Relaxed structures from a DFT study of interstitial Be at the perfect basal screw dislocation in GaN (P63mc)

They can include metastable forms and reference structures, such as a clean host or a free molecule. Learned potentials proposed many of the starting structures, and made any amorphous part.

The defect in the perfect supercell (BeGa288N288), relaxed in r2SCAN:
577
Lattice="16.5425 -15.5511 0 16.5425 15.5511 0 0 0 12.7345" pbc="T T T"
N 18.369 -13.609 0.01
N 14.703 -10.979 0
N 20.213 -11.013 0
Ga 12.86 -10.349 0.004
N 12.867 -8.405 0.003
N 18.38 -8.407 -0.001
Ga 9.197 -7.781 0.001
Ga 14.705 -7.765 0.002
Ga 20.219 -7.774 0
N 9.198 -5.828 0
N 14.706 -5.817 0.001
N 20.218 -5.823 0
Ga 12.869 -5.179 0
Ga 18.381 -5.181 0
N 12.868 -3.228 0
N 18.38 -3.229 0
N 23.888 -3.239 0
Ga 9.198 -2.595 -0.001
Ga 14.706 -2.59 0
Ga 20.217 -2.594 0
Ga 25.719 -2.603 -0.001
N 3.659 -0.652 0.005
N 9.188 -0.643 0
N 14.704 -0.637 -0.001
N 20.219 -0.641 0.001
N 25.738 -0.649 0.005
Ga 7.353 -0.006 -0.001
Ga 12.866 -0.001 -0.001
Ga 18.381 -0.002 0
Ga 23.893 -0.007 0.002
Ga 29.417 -0.027 0.026
N 7.347 1.946 -0.001
N 23.9 1.945 0.002
N 29.433 1.921 0.013
N 18.382 1.952 -0.001
Ga 20.221 2.584 0
Ga 25.734 2.587 0.004
N 20.222 4.539 -0.001
N 25.739 4.537 0.004
Ga 23.899 5.175 0.001
N 23.903 7.128 -0.001
N 31.365 -0.726 0.094
Be 16.015 13.998 0.914
N 0.782 -0.726 1.535
N 15.674 12.454 1.502
N 15.609 -13.438 1.621
Ga 17.492 -12.907 1.593
N 11.954 -11.007 1.595
N 17.466 -10.979 1.594
Ga 21.134 -10.372 1.593
Ga 15.622 -10.345 1.598
N 10.114 -8.418 1.594
N 15.623 -8.402 1.595
N 21.133 -8.42 1.592
Ga 11.947 -7.765 1.594
Ga 17.463 -7.766 1.593
Ga 22.971 -7.782 1.591
N 6.446 -5.833 1.592
N 11.951 -5.817 1.593
N 17.462 -5.817 1.592
N 22.972 -5.829 1.591
Ga 10.114 -5.184 1.592
Ga 15.624 -5.178 1.593
Ga 21.135 -5.185 1.591
Ga 26.635 -5.197 1.591
N 4.605 -3.246 1.591
N 10.113 -3.232 1.591
N 15.624 -3.227 1.592
N 21.135 -3.233 1.592
N 26.639 -3.241 1.594
Ga 6.451 -2.602 1.591
Ga 11.951 -2.591 1.592
Ga 17.461 -2.59 1.592
Ga 22.97 -2.597 1.592
Ga 28.459 -2.6 1.606
N 6.426 -0.648 1.591
N 11.947 -0.639 1.591
N 17.462 -0.638 1.591
N 22.977 -0.645 1.593
N 28.5 -0.649 1.607
Ga 4.596 -0.005 1.589
Ga 10.11 -0.003 1.591
Ga 15.624 0 1.591
Ga 21.137 -0.005 1.592
Ga 26.644 -0.003 1.595
N 4.588 1.943 1.591
N 10.107 1.95 1.59
N 21.141 1.949 1.592
N 26.66 1.946 1.596
N 15.624 1.954 1.589
Ga 6.432 2.586 1.591
Ga 11.946 2.589 1.59
Ga 17.462 2.588 1.591
Ga 22.978 2.583 1.593
Ga 28.49 2.596 1.598
N 6.426 4.537 1.591
N 11.945 4.545 1.589
N 17.462 4.545 1.59
N 22.982 4.536 1.593
Ga 10.103 5.173 1.589
Ga 15.624 5.179 1.587
Ga 21.145 5.169 1.591
Ga 26.652 5.182 1.595
N 10.102 7.127 1.589
N 15.627 7.145 1.582
N 21.149 7.122 1.59
Ga 11.937 7.756 1.592
Ga 17.468 7.765 1.587
Ga 22.988 7.763 1.592
N 11.935 9.713 1.596
N 17.473 9.752 1.588
Ga 21.156 10.347 1.59
Ga 15.636 10.355 1.566
Ga 17.685 12.762 1.641
Ga 32.052 0.292 1.794
N 18.361 -13.63 3.17
N 14.697 -10.954 3.203
N 20.21 -11.019 3.184
Ga 12.851 -10.342 3.192
Ga 18.384 -10.35 3.192
N 12.863 -8.4 3.187
N 18.379 -8.406 3.187
N 23.889 -8.422 3.182
Ga 9.196 -7.779 3.186
Ga 14.704 -7.766 3.189
Ga 20.219 -7.773 3.184
N 9.198 -5.827 3.185
N 14.706 -5.816 3.186
N 20.217 -5.823 3.183
N 25.725 -5.832 3.183
Ga 7.363 -5.193 3.185
Ga 12.869 -5.179 3.186
Ga 18.38 -5.18 3.184
Ga 23.886 -5.192 3.183
N 7.359 -3.238 3.184
N 12.868 -3.228 3.184
N 18.38 -3.229 3.183
N 23.888 -3.238 3.184
N 29.421 -3.229 3.17
Ga 3.737 -2.608 3.204
Ga 9.198 -2.595 3.184
Ga 14.706 -2.59 3.184
Ga 20.216 -2.593 3.184
Ga 25.72 -2.599 3.187
N 3.646 -0.657 3.169
N 9.188 -0.643 3.182
N 14.704 -0.637 3.183
N 20.219 -0.641 3.184
N 25.735 -0.645 3.187
N 31.216 -0.607 3.241
Ga 1.815 -0.028 3.186
Ga 7.352 -0.006 3.182
Ga 12.866 -0.001 3.182
Ga 18.381 -0.002 3.183
Ga 23.892 -0.006 3.185
Ga 29.361 0.018 3.222
N 7.347 1.946 3.182
N 23.899 1.946 3.185
N 12.865 1.953 3.181
N 18.382 1.952 3.182
N 29.405 1.965 3.198
Ga 3.672 2.581 3.182
Ga 9.188 2.586 3.182
Ga 14.704 2.588 3.181
Ga 20.22 2.585 3.184
Ga 25.733 2.589 3.188
N 9.185 4.538 3.182
N 14.705 4.545 3.178
N 20.221 4.54 3.184
N 25.739 4.539 3.187
Ga 7.347 5.176 3.182
Ga 12.866 5.178 3.181
Ga 18.384 5.176 3.181
Ga 23.899 5.176 3.185
N 12.872 7.138 3.179
N 18.386 7.138 3.179
N 23.902 7.128 3.185
Ga 20.236 7.749 3.184
Ga 9.183 7.765 3.182
Ga 14.706 7.776 3.173
N 20.243 9.705 3.185
N 14.716 9.757 3.154
Ga 18.413 10.3 3.215
Ga 12.862 10.36 3.176
Ga 14.693 12.982 3.196
Ga 14.668 -12.87 3.251
N 18.443 12.266 3.258
N 15.628 12.321 4.75
N 15.617 -13.586 4.789
Ga 17.46 -12.955 4.778
N 11.947 -11.002 4.784
N 17.46 -11.007 4.774
Ga 21.135 -10.373 4.775
Ga 15.629 -10.341 4.796
N 10.113 -8.416 4.778
N 15.626 -8.399 4.783
N 21.133 -8.421 4.774
Ga 11.947 -7.768 4.782
Ga 17.464 -7.764 4.78
Ga 22.971 -7.782 4.774
N 6.447 -5.834 4.777
N 11.951 -5.819 4.778
N 17.462 -5.816 4.777
N 22.971 -5.83 4.774
Ga 10.114 -5.185 4.777
Ga 15.624 -5.178 4.777
Ga 21.134 -5.186 4.776
Ga 26.646 -5.195 4.771
N 4.619 -3.246 4.79
N 10.113 -3.233 4.775
N 15.624 -3.227 4.775
N 21.134 -3.234 4.775
N 26.651 -3.239 4.771
Ga 6.455 -2.6 4.781
Ga 11.951 -2.592 4.776
Ga 17.461 -2.591 4.775
Ga 22.97 -2.597 4.776
Ga 28.481 -2.599 4.777
N 0.903 -0.65 4.772
N 6.424 -0.646 4.77
N 11.947 -0.639 4.774
N 17.462 -0.639 4.775
N 22.977 -0.644 4.777
N 28.476 -0.646 4.798
Ga 4.589 -0.007 4.772
Ga 10.109 -0.004 4.774
Ga 15.624 -0.001 4.774
Ga 21.137 -0.005 4.776
Ga 26.635 -0.003 4.787
Ga 32.159 0.018 4.836
N 4.586 1.942 4.771
N 10.107 1.949 4.773
N 21.14 1.948 4.775
N 26.649 1.948 4.782
N 15.624 1.953 4.772
Ga 6.43 2.585 4.773
Ga 11.945 2.587 4.772
Ga 17.462 2.588 4.774
Ga 22.978 2.584 4.778
Ga 28.476 2.602 4.794
N 6.427 4.536 4.773
N 11.945 4.542 4.77
N 17.462 4.544 4.772
N 22.982 4.537 4.777
Ga 10.106 5.176 4.772
Ga 15.622 5.177 4.77
Ga 21.144 5.17 4.777
Ga 26.649 5.185 4.782
N 10.108 7.131 4.771
N 15.621 7.137 4.763
N 21.147 7.124 4.777
Ga 11.944 7.767 4.77
Ga 17.463 7.753 4.779
Ga 22.986 7.763 4.777
N 11.949 9.725 4.764
N 17.46 9.711 4.783
Ga 21.157 10.348 4.782
Ga 15.628 10.358 4.767
Ga 17.464 12.95 4.802
N 14.703 9.722 6.349
N 18.375 -13.605 6.365
Ga 14.699 -12.948 6.391
N 14.705 -11.002 6.377
N 20.215 -11.013 6.367
Ga 12.866 -10.36 6.376
Ga 18.381 -10.366 6.37
N 12.869 -8.411 6.371
N 18.378 -8.416 6.369
N 23.89 -8.422 6.364
Ga 9.196 -7.78 6.371
Ga 14.705 -7.766 6.374
Ga 20.217 -7.778 6.367
N 9.199 -5.827 6.369
N 14.706 -5.817 6.37
N 20.216 -5.826 6.366
N 25.729 -5.831 6.361
Ga 7.364 -5.192 6.369
Ga 12.869 -5.18 6.37
Ga 18.38 -5.181 6.369
Ga 23.889 -5.192 6.364
N 7.363 -3.239 6.37
N 12.869 -3.229 6.367
N 18.379 -3.23 6.367
N 23.892 -3.238 6.365
N 29.409 -3.239 6.36
Ga 3.687 -2.604 6.372
Ga 9.2 -2.596 6.369
Ga 14.706 -2.59 6.367
Ga 20.216 -2.594 6.367
Ga 25.726 -2.601 6.365
N 3.672 -0.651 6.363
N 9.187 -0.643 6.365
N 14.704 -0.638 6.366
N 20.22 -0.642 6.368
N 25.729 -0.648 6.377
N 31.239 -0.646 6.396
Ga 1.843 -0.003 6.37
Ga 7.351 -0.006 6.364
Ga 12.866 -0.002 6.366
Ga 18.381 -0.003 6.367
Ga 23.89 -0.006 6.372
Ga 29.399 0.002 6.386
N 7.346 1.946 6.364
N 23.896 1.946 6.37
N 12.865 1.951 6.364
N 18.382 1.95 6.365
N 29.408 1.952 6.377
Ga 3.675 2.588 6.367
Ga 9.187 2.585 6.364
Ga 14.703 2.586 6.364
Ga 20.221 2.583 6.368
Ga 25.729 2.588 6.375
N 9.186 4.538 6.363
N 14.703 4.541 6.361
N 20.223 4.536 6.368
N 25.736 4.539 6.373
Ga 7.348 5.176 6.365
Ga 12.864 5.175 6.363
Ga 18.385 5.17 6.366
Ga 23.898 5.176 6.371
N 12.865 7.131 6.36
N 18.386 7.125 6.365
N 23.902 7.128 6.369
Ga 9.185 7.766 6.362
Ga 14.702 7.763 6.358
Ga 20.226 7.76 6.367
N 20.225 9.716 6.366
Ga 18.39 10.35 6.371
Ga 12.862 10.355 6.359
N 18.387 12.307 6.373
Ga 14.699 12.951 6.358
Ga 28.479 -2.603 7.95
N 15.625 7.126 7.947
N 11.942 9.718 7.947
Ga 15.625 10.348 7.942
N 15.628 12.306 7.936
N 15.624 -13.604 7.972
Ga 17.462 -12.959 7.961
N 11.951 -11.009 7.967
N 17.461 -11.01 7.961
Ga 15.625 -10.362 7.968
Ga 21.136 -10.371 7.958
N 10.115 -8.419 7.962
N 15.624 -8.413 7.964
N 21.134 -8.42 7.958
Ga 11.95 -7.775 7.964
Ga 17.462 -7.773 7.961
Ga 22.971 -7.783 7.956
N 6.442 -5.832 7.959
N 11.953 -5.823 7.962
N 17.462 -5.822 7.96
N 22.971 -5.83 7.955
Ga 10.116 -5.186 7.96
Ga 15.625 -5.179 7.961
Ga 21.134 -5.188 7.957
Ga 26.644 -5.196 7.953
N 4.603 -3.243 7.958
N 10.116 -3.234 7.959
N 15.624 -3.228 7.96
N 21.134 -3.235 7.958
N 26.647 -3.241 7.955
Ga 6.443 -2.6 7.958
Ga 11.952 -2.592 7.959
Ga 17.462 -2.591 7.959
Ga 22.968 -2.598 7.956
N 0.917 -0.65 7.957
N 6.432 -0.647 7.957
N 11.946 -0.639 7.958
N 17.462 -0.639 7.959
N 22.977 -0.646 7.964
N 28.489 -0.649 7.974
Ga 4.6 -0.007 7.956
Ga 10.108 -0.004 7.957
Ga 15.623 -0.002 7.958
Ga 21.137 -0.006 7.961
Ga 26.647 -0.005 7.966
Ga 32.169 -0.002 7.979
N 4.59 1.944 7.957
N 10.105 1.948 7.956
N 21.14 1.946 7.96
N 26.654 1.946 7.965
N 15.623 1.951 7.956
Ga 6.431 2.586 7.957
Ga 11.944 2.584 7.955
Ga 17.462 2.583 7.957
Ga 22.977 2.584 7.963
Ga 28.486 2.592 7.969
N 6.429 4.537 7.957
N 11.943 4.538 7.953
N 17.462 4.537 7.956
N 22.981 4.536 7.962
Ga 10.104 5.174 7.955
Ga 15.624 5.17 7.952
Ga 21.143 5.172 7.959
Ga 26.654 5.181 7.964
N 10.104 7.128 7.954
N 21.145 7.126 7.957
Ga 11.94 7.762 7.95
Ga 17.464 7.757 7.954
Ga 22.983 7.765 7.96
N 17.463 9.714 7.955
Ga 21.15 10.353 7.957
Ga 17.466 12.948 7.957
N 23.888 -8.423 9.548
N 25.724 -5.834 9.542
Ga 7.363 -5.193 9.549
Ga 23.886 -5.193 9.546
N 7.362 -3.239 9.547
N 23.885 -3.239 9.547
N 29.404 -3.246 9.543
Ga 3.689 -2.604 9.545
Ga 9.199 -2.596 9.549
Ga 25.714 -2.601 9.54
N 3.677 -0.651 9.549
Ga 1.848 -0.007 9.54
Ga 7.352 -0.006 9.549
Ga 12.866 -0.002 9.55
N 7.347 1.946 9.549
N 12.864 1.952 9.549
Ga 3.676 2.588 9.55
Ga 9.187 2.584 9.548
Ga 14.703 2.586 9.548
N 9.185 4.537 9.547
N 14.704 4.541 9.547
Ga 7.348 5.176 9.549
Ga 12.862 5.169 9.544
Ga 18.385 5.168 9.547
N 12.862 7.123 9.541
N 18.387 7.124 9.544
Ga 9.182 7.763 9.544
Ga 14.698 7.75 9.535
Ga 20.227 7.759 9.548
N 14.697 9.707 9.527
N 20.227 9.715 9.548
Ga 12.858 10.346 9.537
Ga 18.394 10.345 9.537
N 18.388 12.302 9.545
Ga 14.695 12.946 9.504
N 18.377 -13.608 9.556
Ga 14.703 -12.957 9.557
N 14.707 -11.01 9.559
N 20.216 -11.013 9.551
Ga 12.868 -10.367 9.558
Ga 18.382 -10.366 9.551
N 12.87 -8.417 9.555
N 18.379 -8.416 9.552
Ga 9.197 -7.781 9.553
Ga 14.705 -7.769 9.553
Ga 20.217 -7.777 9.55
N 9.198 -5.828 9.552
N 14.707 -5.819 9.552
N 20.217 -5.826 9.55
Ga 12.87 -5.181 9.552
Ga 18.381 -5.182 9.55
N 12.869 -3.229 9.551
N 18.38 -3.23 9.55
Ga 14.706 -2.59 9.551
Ga 20.217 -2.595 9.55
N 31.249 -0.653 9.579
N 9.188 -0.643 9.55
N 14.704 -0.638 9.55
N 20.219 -0.642 9.552
N 25.74 -0.647 9.561
Ga 18.381 -0.003 9.551
Ga 23.895 -0.007 9.555
Ga 29.409 -0.004 9.559
N 18.382 1.95 9.55
N 23.9 1.945 9.554
N 29.413 1.944 9.56
Ga 20.221 2.583 9.551
Ga 25.735 2.585 9.557
N 20.222 4.536 9.55
N 25.739 4.536 9.556
Ga 23.9 5.175 9.553
N 23.902 7.128 9.55
Ga 17.463 -12.954 11.142
N 17.46 -11.008 11.146
Ga 21.136 -10.371 11.141
Ga 15.627 -10.349 11.141
N 10.116 -8.421 11.144
N 15.625 -8.405 11.144
N 21.134 -8.42 11.142
Ga 11.949 -7.771 11.143
Ga 17.463 -7.766 11.142
Ga 22.972 -7.782 11.14
N 6.446 -5.833 11.141
N 11.952 -5.821 11.143
N 17.462 -5.818 11.143
N 22.972 -5.829 11.14
Ga 10.115 -5.186 11.143
Ga 15.625 -5.179 11.143
Ga 21.134 -5.187 11.141
Ga 26.633 -5.202 11.133
N 4.613 -3.245 11.131
N 10.113 -3.233 11.142
N 15.624 -3.228 11.143
N 21.134 -3.234 11.142
N 26.625 -3.245 11.133
Ga 6.452 -2.6 11.137
Ga 11.951 -2.591 11.142
Ga 17.462 -2.591 11.143
Ga 22.97 -2.599 11.142
Ga 28.439 -2.608 11.105
N 0.922 -0.663 11.138
N 6.429 -0.647 11.144
N 11.947 -0.639 11.142
N 17.461 -0.639 11.143
N 22.978 -0.646 11.145
Ga 4.596 -0.006 11.139
Ga 10.109 -0.004 11.142
Ga 15.623 -0.001 11.142
Ga 21.138 -0.006 11.143
Ga 32.188 0.002 11.141
N 4.589 1.944 11.143
N 10.106 1.949 11.141
N 21.141 1.947 11.143
N 15.623 1.953 11.141
Ga 6.432 2.586 11.141
Ga 11.945 2.586 11.141
Ga 17.462 2.587 11.142
Ga 22.979 2.583 11.145
N 6.428 4.537 11.141
N 11.944 4.541 11.14
N 17.462 4.543 11.141
N 22.982 4.536 11.145
Ga 10.102 5.171 11.139
Ga 15.622 5.174 11.138
Ga 21.144 5.17 11.141
Ga 26.655 5.178 11.146
N 10.1 7.125 11.138
N 15.622 7.136 11.136
N 21.147 7.124 11.138
Ga 11.936 7.75 11.128
Ga 17.468 7.747 11.132
Ga 22.986 7.763 11.141
N 11.932 9.705 11.122
N 17.469 9.706 11.13
Ga 15.634 10.312 11.101
Ga 21.156 10.35 11.135
N 15.629 12.279 11.086
Ga 17.477 12.932 11.12
N 15.622 -13.609 11.162
N 11.954 -11.017 11.153
N 28.516 -0.657 11.166
Ga 26.655 -0.007 11.152
N 26.661 1.942 11.15
Ga 28.493 2.583 11.151
Ga 14.55 12.762 12.567
Ga 14.69 -12.906 12.714
Ga 18.385 -10.351 12.73
N 23.889 -8.422 12.733
N 25.727 -5.832 12.731
Ga 7.363 -5.193 12.733
Ga 23.886 -5.193 12.733
N 29.312 -3.284 12.72
N 7.359 -3.239 12.732
Ga 3.725 -2.604 12.717
Ga 1.838 0.001 12.713
N 12.865 1.953 12.733
Ga 3.679 2.59 12.733
Ga 9.188 2.585 12.733
Ga 14.704 2.589 12.733
N 9.184 4.537 12.733
N 14.703 4.546 12.732
Ga 7.347 5.176 12.733
Ga 12.864 5.177 12.731
Ga 18.384 5.174 12.733
N 12.864 7.139 12.729
N 18.387 7.135 12.733
Ga 9.183 7.763 12.731
Ga 14.702 7.765 12.726
Ga 20.236 7.751 12.731
N 20.241 9.706 12.73
N 14.699 9.752 12.721
Ga 12.819 10.301 12.724
Ga 18.413 10.313 12.705
N 18.427 12.279 12.703
